Formula; Space group; System; Functional; Remark; Result
atomic Ru adsorbed on Ru(10-15); -; -; rev-vdW-DF2; this method missed its lab check; formation energy, Ru(s) reference 0.42 eV
a-InGaZnO (In:Ga:Zn = 4:1:1); -; "Zn atom (bonded to 5 O; to 4 O without the defect; 3.31 Å from the defect) at an O vacancy (charge +2; the missing O was bonded to 2 In and 2 Ga; nearest metals Ga at 2.2 Å, In at 2.3 Å, In at 2.5 Å, Ga at 2.8 Å and Zn at 3.3 Å)"; DFT (r2SCAN); "such values missed their lab check; a learned potential made the glass; includes a lasting rearrangement of the glass"; "nuclear quadrupole coupling constant C_Q of ⁶⁷Zn 22.7 MHz; quadrupolar asymmetry parameter η_Q 0.64"
clean Si(001)-(2×1) apart from the reaction site; -; "reaction GeH3* → GeH2* + H* (decomposition of an adsorbed fragment; the group's H moves to a surface Si atom that is bonded to its site, and its Ge atom bonds to a surface Si atom that is bonded to its site) at neighbouring atoms of two dimers in one row (Si-GeH3 and Si-H), A = 2.36 nm² per surface cell"; r2SCAN+rVV10; -; ZPVE correction to the activation barrier -0.03 eV
NH3 on Al-terminated Al3Ti(110); -; -; optB88-vdW//rev-vdW-DF2; the same calculation in rev-vdW-DF2 missed its lab check on binding energies; "harmonic Gibbs free energy of adsorption at 10 Pa and 200 °C 0.25 eV; harmonic Gibbs free energy of adsorption at 10 Pa and 300 °C 0.46 eV; harmonic Gibbs free energy of adsorption at 10 Pa and 400 °C 0.67 eV"
InGaZnO4; P2/m; N_O-V_O associate, defect of net charge -1 at the O position 1.88–2.15 Å from 2 Ga and 1.97 Å from 2 Zn and the O position 1.90 Å from 2 Ga and 1.99–2.34 Å from 2 Zn, row-wise Ga/Zn order; DFT (r2SCAN); such values missed their lab check; "initial-state O 1s core-level binding energy shift relative to the pristine crystal for an atom 3.5 Å from the defect center -0.12 eV; initial-state O 1s core-level binding energy shift relative to the pristine crystal for an atom 4.0 Å from the defect center -0.43 eV; O 1s binding energy shift from the defect-free crystal in the initial-state approximation, for one atom 4.1 Å from the defect centre (lower value of 2 site types at this distance) -0.46 eV; initial-state O 1s core-level binding energy shift relative to the pristine crystal, averaged over 2 atoms at 4.1 Å from the defect center (higher value of 2 inequivalent site types at that distance) -0.32 eV"
an N dangling bond (backed by two Si) near the interface of Si3N4 on the polar faces of GaN; -; 3.4 Å into the amorphous Si3N4 from interface 2, the N face, (000-1), of GaN against Si3N4; hybrid DFT (HSE06); "one site in one model; the defect moves or rebonds away from this site; this method missed its lab check"; "(+1/0) charge transition level above the VBM of GaN 1.16 eV; E_c − E(+1/0), GaN 2.05 eV; thermodynamic charge-state transition energy (+1/0) measured from the valence band top of amorphous Si3N4 0.78 eV; depth of the (+1/0) defect level below the conduction band edge of amorphous Si3N4 3.66 eV"
clean (110) surface of molybdenum; -; "surface Mo atom (bonded to 2 H and 10 Mo, and to As of the adsorbate; 0.1 Å above the adsorbate-free surface's top heavy atom) beside reacted AsH3 (split into As (on Mo) and 3 × H (on Mo)), surface coverage 0.89 nm⁻²"; RPBE ΔSCF on r2SCAN+rVV10 geometries; "its lab check passed, but had no case like this; other products may be lower"; "Mo 3d5/2 core-level binding energy relative to E_F (calibrated against one experimental peak) 227.91 eV; binding energy offset of the molybdenum 3d5/2 photoemission peak from the substrate's own peak 0.01 eV"
a-InGaZnO (In:Ga:Zn = 1:1:4); -; "11 O atoms (those within 4 Å of the defect) at interstitial H (charge -1; as H on metal; nearest metals In at 1.8 Å, In at 2.0 Å, Zn at 3.0 Å, Zn at 3.0 Å and Zn at 3.2 Å)"; DFT (r2SCAN); "not checked against measurements; a learned potential made the glass; usually not the lowest form at this charge; includes a lasting rearrangement of the glass; without the cell's charged background, about 0.2 eV higher per unit of positive charge"; mean O 1s binding energy shift in the initial-state approximation, relative to the same atoms without the defect -0.11 eV
ScPdGa; Pnma; r2SCAN structure, axes b < a < c; r2SCAN with spin–orbit coupling; -; G/A (ballistic) across (111) 0.585 ×10¹⁵ S/m²
the gas-phase reaction Si(CH3)3(N(CH3)2) + Si(OCH3)(OSiH3)3 → Si(CH3)3(OSi(OSiH3)3) + N(CH3)3; -; "second reactant: a molecular model of a methoxy group; surface modeled: silica"; r2SCAN-D4//ωB97X-D3(BJ); not checked against measurements; Δ_rH(298 K) -117.5 kJ mol⁻¹
gas-phase dissociative electron attachment e⁻ + W(OMe)4 → W(OMe)3⁻ + OCH3; -; -; B2GP-PLYP-D3(BJ)//ωB97X-D3(BJ); "not checked against measurements; spin-contaminated"; thermochemical threshold at 0 K 4.07 eV
two-atom system of uncharged Lu and Tl in free space; -; lowest-energy electronic solution found, vs. two non-interacting atoms; scalar-relativistic PBE0; not checked against measurements; "interaction potential at an internuclear distance of 0.45 Å 7617.4 eV; interaction potential at an internuclear distance of 0.5 Å 5354.0 eV; interaction potential at an internuclear distance of 0.6 Å 2722.8 eV; interaction potential at an internuclear distance of 0.7 Å 1499.6 eV; interaction potential at an internuclear distance of 0.8 Å 864.4 eV; interaction potential at an internuclear distance of 0.9 Å 516.1 eV"